First-principles data

crystal	case	functional	remark	result
bare (100) face of TiN	MoO2Cl2 adsorbed on a full inhibitor layer of bis(dimethylamino)dimethylsilane (bound by SiMe2(NMe2)2 → SiC4H12N* + C2H6N*; 1.1 per nm²), less one molecule per cell,, surface cell area 1.78 nm²	r2SCAN+rVV10	its electronic state is in doubt	minimum interatomic distance between Mo of the adsorbed molecule and N of the substrate surface 2.04 Å; minimum interatomic distance between O of the adsorbed molecule and Ti of the substrate surface 1.91 Å; vertical distance of the precursor's Mo above the undisturbed layer's highest heavy atom -1.0 Å; total Bader charge of the adsorbed molecule -1.73 e
low-cristobalite SiO2(101) carrying 4.9 surface-bound NH2 species per nm²	MoCl5 adsorbed, surface cell area 1.63 nm²	r2SCAN+rVV10	the slab has a lower form; the surface is metastable, as it has a lower form	minimum interatomic distance between Mo of the adsorbed molecule and N of the substrate surface 2.26 Å; adsorption-induced elongation of the molecule's longest-stretched Mo-Cl bond 4 %; total Bader charge of the adsorbed molecule -0.22 e